Calculated properties

Compound; Space group; Case; measured; Method; Remark; Result
Mg2O4S; P2/c; -; -; revPBE; -; average electron effective mass 0.47 m_e
CdZrTa2O8; Cm; -; -; HSE06@PBE; -; theoretical electronic band gap 4.90 eV
ZrTi3O8; C222; +1% uniaxial strain along [010]; -; PBEsol+U; -; volume per atom 12.2 Å³ per atom
Ge3Pt2; Pnma; under uniaxial strain of +2.4% in the [001] direction; -; PET-OMAD-S (machine-learned potential); -; volume per atom 17.4 Å³ per atom
CuPt-ordered GaInP2; -; -; band gap = 1.85 eV (CuPt-ordered, 298 K, ordered alloy, smallest gap observed); HSE06 hybrid DFT; -; theoretical Eg^dir 1.342 eV
cubic Br3CsPb; -; +4.5% [110]/[001] shear strain; -; DFT (PBEsol); -; lowest optical phonon frequency at Γ (imaginary shown as negative) -25.57 cm^-1
AlGaInP3; P3m1; +4.5% [0001]/[11-20] shear strain; -; r2SCAN meta-GGA; -; theoretical Eg^dir 1.465 eV
Se4Ta3Te4W; P3m1; -; -; DFT-LDA; doubtful; density of states within about 0.4 eV of the Fermi energy 0.601 states/eV per atom